First-principles data

Task: estimate the DFT (r2SCAN) result for C15 HfW2 (110).
Answer: surface energy 3.3 J/m²